Calculated properties

[rVV10] CAl4F6O (R3m) (remark: doubtful): average F-site bond length (first coordination sphere) = 1.695 Å